Computed values

Q: What does PET-MAD-S 1.6 (machine-learned potential) give for CaZnGa4O8 (space group F-43m, cubic)?
A: The Hill-averaged shear modulus GH is 53.35 GPa, the polycrystalline Young's modulus (Hill) is 145.1 GPa, the largest normal-mode wavenumber at the simulation cell's Brillouin-zone center is 752.5 1/cm, the E_mix (ref. ZnGa2O4 and CaGa2O4, both Fd-3m) is 16.82 meV atom⁻¹, the Poisson's ratio (Voigt–Reuss–Hill average) is 0.360 and the speed of sound (longitudinal, polycrystalline) is 6.651 km s⁻¹.

Q: What does rigid-ion Morse (force field) give for SrZnO2 (space group P3121)?
A: The Hill-averaged shear modulus GH is 25.77 GPa, the polycrystalline Young's modulus (Hill) is 70.33 GPa, the elastic constant C11 is 131.8 GPa, the elastic constant C12 is 82.43 GPa, the elastic constant C13 is 64.48 GPa and the elastic constant C33 is 104.6 GPa.

Q: What does PBEsol give for RbYIn2F6 (space group R3)?
A: The Hill-averaged shear modulus GH is 3.87 GPa, the polycrystalline Young's modulus (Hill) is 9.88 GPa, the elastic constant C11 is 26.05 GPa, the elastic constant C12 is 19.90 GPa and the elastic constant C13 is 3.06 GPa.

Task: estimate the PET-OMAD-S (machine-learned potential) result for Hg2Zn4SeTe5 (space group P3m1).
Answer: Hill-averaged shear modulus GH 18.17 GPa, polycrystalline Young's modulus (Hill) 48.21 GPa, elastic constant C11 71.60 GPa, elastic constant C12 31.44 GPa, elastic constant C13 31.12 GPa and elastic constant C33 88.54 GPa